First-principles data

## zinc blende Ge$_{0.5}$Si$_{0.5}$, rhodium-on-silicon substitution (Rh$_{\mathrm{Si}}$), modeled as ordered, uncharged defects at 1E20/cm³, 1 unpaired e⁻ each
r2SCAN + T-matrix and Boltzmann transport results
remark: this method missed its lab check; leaves out scattering by the defect's spin or reorientation; rough, as its electronic state depends on the k-points; the real, disordered material conducts heat much less well
mode-averaged phonon scattering rate at 0.5 THz due solely to defect-induced mass disorder: 0.011 ns⁻¹
mode-averaged phonon scattering rate at 1 THz due solely to defect-induced mass disorder: 0.20 ns⁻¹
mode-averaged phonon scattering rate at 1.5 THz due solely to defect-induced mass disorder: 1.5 ns⁻¹
mode-averaged phonon scattering rate at 2 THz due solely to defect-induced mass disorder: 9.8 ns⁻¹
mode-averaged phonon scattering rate at 3 THz due solely to defect-induced mass disorder: 45 ns⁻¹
mode-averaged phonon scattering rate at 4 THz due solely to defect-induced mass disorder: 21 ns⁻¹

## ZnInGaO$_4$ (indium gallium zinc oxide) (No. 160), tungsten-on-indium substitution (W$_{\mathrm{In}}$), ordered cell, 1 × 10²⁰ defects per cm³, each with charge +2 and 1 unpaired spin, no phonon scattering by free carriers
HSE06 (partly with r2SCAN force constants) + T-matrix and Boltzmann transport results
remark: the same calculation in r2SCAN missed its lab check on dopants that give free carriers; leaves out scattering by the defect's spin or reorientation; the change in the bonds probably reaches beyond the atoms calculated; the real, disordered material conducts heat much less well
mode-averaged phonon scattering rate at 0.5 THz due solely to defect-induced mass disorder: 0.0056 ns⁻¹
mode-averaged phonon scattering rate at 1 THz due solely to defect-induced mass disorder: 0.099 ns⁻¹
mode-averaged phonon scattering rate at 1.5 THz due solely to defect-induced mass disorder: 0.67 ns⁻¹
mode-averaged phonon scattering rate at 2 THz due solely to defect-induced mass disorder: 4.3 ns⁻¹
mode-averaged phonon scattering rate at 3 THz due solely to defect-induced mass disorder: 15 ns⁻¹
mode-averaged phonon scattering rate at 4 THz due solely to defect-induced mass disorder: 29 ns⁻¹

## diamond-cubic germanium, substitutional iridium (Ir$_{\mathrm{Ge}}$), charge state q = 0, spin S = 1/2, defect density 1×10²⁰ cm⁻³
PBEsol (partly with r2SCAN force constants) + T-matrix and Boltzmann transport results
remark: the same calculation in r2SCAN missed its lab check; leaves out scattering by the defect's spin or reorientation; from a small supercell, whose images affect the defect strongly; the host's gap nearly or wholly closes in this functional; sensitive to a small gap between the defect's levels
mode-averaged phonon scattering rate at 0.5 THz due solely to defect-induced mass disorder: 0.042 ns⁻¹
mode-averaged phonon scattering rate at 1 THz due solely to defect-induced mass disorder: 1.1 ns⁻¹
mode-averaged phonon scattering rate at 1.5 THz due solely to defect-induced mass disorder: 30 ns⁻¹
mode-averaged phonon scattering rate at 2 THz due solely to defect-induced mass disorder: 41 ns⁻¹
mode-averaged phonon scattering rate at 3 THz due solely to defect-induced mass disorder: 20 ns⁻¹
mode-averaged phonon scattering rate at 4 THz due solely to defect-induced mass disorder: 15 ns⁻¹

## β-silicon nitride, rhodium-on-silicon substitution (Rh$_{\mathrm{Si}}$), q = +1, defect density 1×10²⁰ cm⁻³, without phonon-carrier scattering
PBEsol (partly with r2SCAN force constants) + T-matrix and Boltzmann transport results
remark: the same calculation in r2SCAN missed its lab check on dopants that give free carriers; this method makes the pure crystal's conductivity far too high
mode-averaged phonon scattering rate at 2 THz due solely to defect-induced mass disorder: 1.4 ns⁻¹
mode-averaged phonon scattering rate at 3 THz due solely to defect-induced mass disorder: 12 ns⁻¹
mode-averaged phonon scattering rate at 4 THz due solely to defect-induced mass disorder: 45 ns⁻¹
mode-averaged phonon scattering rate at 6 THz due solely to defect-induced mass disorder: 160 ns⁻¹
mode-averaged phonon scattering rate at 8 THz due solely to defect-induced mass disorder: 79 ns⁻¹
mode-averaged phonon scattering rate at 12 THz due solely to defect-induced mass disorder: 59 ns⁻¹

## BN (boron nitride) (No. 216), lanthanum-on-boron substitution (La$_{\mathrm{B}}$), q = +2, defect density 1×10²⁰ cm⁻³, without phonon-carrier scattering
HSE06 (partly with r2SCAN force constants) + T-matrix and Boltzmann transport results
remark: the same calculation in r2SCAN missed its lab check on dopants that give free carriers; from a small supercell, whose images affect the defect strongly
mode-averaged phonon scattering rate at 3 THz due solely to defect-induced mass disorder: 3.8 ns⁻¹
mode-averaged phonon scattering rate at 4 THz due solely to defect-induced mass disorder: 21 ns⁻¹
mode-averaged phonon scattering rate at 6 THz due solely to defect-induced mass disorder: 990 ns⁻¹
mode-averaged phonon scattering rate at 8 THz due solely to defect-induced mass disorder: 200 ns⁻¹
mode-averaged phonon scattering rate at 12 THz due solely to defect-induced mass disorder: 64 ns⁻¹
mode-averaged phonon scattering rate at 16 THz due solely to defect-induced mass disorder: 57 ns⁻¹

## sphalerite zinc telluride, carbon-on-tellurium substitution (C$_{\mathrm{Te}}$), q = -2, defect density 1×10²⁰ cm⁻³, without phonon-carrier scattering
r2SCAN + T-matrix and Boltzmann transport results
remark: this method missed its lab check on dopants that give free carriers
mode-averaged phonon scattering rate at 0.5 THz due solely to defect-induced mass disorder: 0.067 ns⁻¹
mode-averaged phonon scattering rate at 1 THz due solely to defect-induced mass disorder: 1.2 ns⁻¹
mode-averaged phonon scattering rate at 1.5 THz due solely to defect-induced mass disorder: 8.4 ns⁻¹
mode-averaged phonon scattering rate at 2 THz due solely to defect-induced mass disorder: 32 ns⁻¹

## hexagonal indium(III) nitride, tungsten-on-indium substitution (W$_{\mathrm{In}}$), q = +3, defect density 1×10²⁰ cm⁻³, without phonon-carrier scattering
HSE06 (partly with r2SCAN force constants) + T-matrix and Boltzmann transport results
remark: the same calculation in r2SCAN missed its lab check on dopants that give free carriers; from a small supercell, whose images affect the defect strongly
mode-averaged phonon scattering rate at 0.5 THz due solely to defect-induced mass disorder: 0.0067 ns⁻¹
mode-averaged phonon scattering rate at 1 THz due solely to defect-induced mass disorder: 0.12 ns⁻¹
mode-averaged phonon scattering rate at 1.5 THz due solely to defect-induced mass disorder: 0.82 ns⁻¹
mode-averaged phonon scattering rate at 2 THz due solely to defect-induced mass disorder: 4.3 ns⁻¹
mode-averaged phonon scattering rate at 3 THz due solely to defect-induced mass disorder: 22 ns⁻¹
mode-averaged phonon scattering rate at 4 THz due solely to defect-induced mass disorder: 15 ns⁻¹

## diamond (carbon), substitutional beryllium (Be$_{\mathrm{C}}$), defect charge +1, spin moment 3 μ$_B$, concentration 1·10²⁰ cm⁻³, neglecting scattering by free electrons and holes
HSE06 (partly with r2SCAN force constants) + T-matrix and Boltzmann transport results
remark: the same calculation in r2SCAN missed its lab check on dopants that give free carriers; leaves out scattering by the defect's spin or reorientation; from a small supercell, whose images affect the defect strongly
mode-averaged phonon scattering rate at 4 THz due solely to defect-induced mass disorder: 0.0025 ns⁻¹
mode-averaged phonon scattering rate at 6 THz due solely to defect-induced mass disorder: 0.013 ns⁻¹
mode-averaged phonon scattering rate at 8 THz due solely to defect-induced mass disorder: 0.042 ns⁻¹
mode-averaged phonon scattering rate at 12 THz due solely to defect-induced mass disorder: 0.24 ns⁻¹
mode-averaged phonon scattering rate at 16 THz due solely to defect-induced mass disorder: 1.1 ns⁻¹
mode-averaged phonon scattering rate at 24 THz due solely to defect-induced mass disorder: 5.4 ns⁻¹

## wurtzite ZnO (P63mc), Au on Zn's site, charge +1, Au relaxed off the site, no free-carrier scattering, 1e20 defects/cm³
PBEsol (partly with r2SCAN force constants) + T-matrix and Boltzmann transport results
remark: the same calculation in r2SCAN missed its lab check on dopants that give free carriers; the longest shear waves are probably too slow; sensitive to a small gap between the defect's levels
mode-averaged phonon scattering rate at 0.5 THz due solely to defect-induced mass disorder: 0.056 ns⁻¹
mode-averaged phonon scattering rate at 1 THz due solely to defect-induced mass disorder: 1.2 ns⁻¹

## zinc blende aluminum arsenide (No. 216), boron-on-arsenic substitution (B$_{\mathrm{As}}$), neutral defect with 2 unpaired electrons, concentration 1 × 10²⁰ cm⁻³
r2SCAN + T-matrix and Boltzmann transport results
remark: this method missed its lab check; leaves out scattering by the defect's spin or reorientation; rough, as its electronic state depends on the k-points; sensitive to a small gap between the defect's levels
mode-averaged phonon scattering rate at 0.5 THz due solely to defect-induced mass disorder: 0.011 ns⁻¹
mode-averaged phonon scattering rate at 1 THz due solely to defect-induced mass disorder: 0.18 ns⁻¹
mode-averaged phonon scattering rate at 1.5 THz due solely to defect-induced mass disorder: 0.92 ns⁻¹
mode-averaged phonon scattering rate at 2 THz due solely to defect-induced mass disorder: 3.1 ns⁻¹
mode-averaged phonon scattering rate at 3 THz due solely to defect-induced mass disorder: 20 ns⁻¹
mode-averaged phonon scattering rate at 4 THz due solely to defect-induced mass disorder: 63 ns⁻¹

## monoclinic HfO2 (P21/c), As on O's site, threefold O site, charge +5, As relaxed off the site, like an interstitial beside a vacancy, no free-carrier scattering, 1e20 defects/cm³
r2SCAN + T-matrix and Boltzmann transport results
remark: this method missed its lab check on dopants that give free carriers; the host's anharmonic force constants fit less well than usual
mode-averaged phonon scattering rate at 1.5 THz due solely to defect-induced mass disorder: 0.18 ns⁻¹
mode-averaged phonon scattering rate at 2 THz due solely to defect-induced mass disorder: 0.73 ns⁻¹
mode-averaged phonon scattering rate at 3 THz due solely to defect-induced mass disorder: 19 ns⁻¹
mode-averaged phonon scattering rate at 4 THz due solely to defect-induced mass disorder: 14 ns⁻¹
mode-averaged phonon scattering rate at 6 THz due solely to defect-induced mass disorder: 27 ns⁻¹
mode-averaged phonon scattering rate at 8 THz due solely to defect-induced mass disorder: 42 ns⁻¹

## bixbyite In2O3 (Ia-3), Mn on In's site, C2-symmetric In site, charge +2, 2 unpaired electrons, no free-carrier scattering, 1e20 defects/cm³
PBEsol (partly with r2SCAN force constants) + T-matrix and Boltzmann transport results
remark: the same calculation in r2SCAN missed its lab check on dopants that give free carriers; leaves out scattering by the defect's spin or reorientation
mode-averaged phonon scattering rate at 0.5 THz due solely to defect-induced mass disorder: 0.0046 ns⁻¹
mode-averaged phonon scattering rate at 1 THz due solely to defect-induced mass disorder: 0.070 ns⁻¹
mode-averaged phonon scattering rate at 1.5 THz due solely to defect-induced mass disorder: 0.35 ns⁻¹
mode-averaged phonon scattering rate at 2 THz due solely to defect-induced mass disorder: 1.1 ns⁻¹
mode-averaged phonon scattering rate at 3 THz due solely to defect-induced mass disorder: 5.9 ns⁻¹
mode-averaged phonon scattering rate at 4 THz due solely to defect-induced mass disorder: 22 ns⁻¹

## alpha-gallium(III) oxide (No. 167), sulfur-on-oxygen substitution (S$_{\mathrm{O}}$), electrically neutral, 1x10^20 defects/cc
r2SCAN + T-matrix and Boltzmann transport results
remark: this method missed its lab check
mode-averaged phonon scattering rate at 1.5 THz due solely to defect-induced mass disorder: 0.012 ns⁻¹
mode-averaged phonon scattering rate at 2 THz due solely to defect-induced mass disorder: 0.037 ns⁻¹
mode-averaged phonon scattering rate at 3 THz due solely to defect-induced mass disorder: 0.18 ns⁻¹
mode-averaged phonon scattering rate at 4 THz due solely to defect-induced mass disorder: 0.49 ns⁻¹
mode-averaged phonon scattering rate at 6 THz due solely to defect-induced mass disorder: 0.55 ns⁻¹
mode-averaged phonon scattering rate at 8 THz due solely to defect-induced mass disorder: 12 ns⁻¹

## wurtzite beryllia (No. 186), phosphorus-on-beryllium substitution (P$_{\mathrm{Be}}$), q = +1, defect density 1×10²⁰ cm⁻³, without phonon-carrier scattering
PBEsol (partly with r2SCAN force constants) + T-matrix and Boltzmann transport results
remark: the same calculation in r2SCAN missed its lab check on dopants that give free carriers; from a small supercell, whose images affect the defect strongly; rough, as an atom is too loosely held to be harmonic
mode-averaged phonon scattering rate at 3 THz due solely to defect-induced mass disorder: 0.38 ns⁻¹
mode-averaged phonon scattering rate at 4 THz due solely to defect-induced mass disorder: 1.4 ns⁻¹
mode-averaged phonon scattering rate at 6 THz due solely to defect-induced mass disorder: 14 ns⁻¹
mode-averaged phonon scattering rate at 8 THz due solely to defect-induced mass disorder: 94 ns⁻¹
mode-averaged phonon scattering rate at 12 THz due solely to defect-induced mass disorder: 52 ns⁻¹
mode-averaged phonon scattering rate at 16 THz due solely to defect-induced mass disorder: 79 ns⁻¹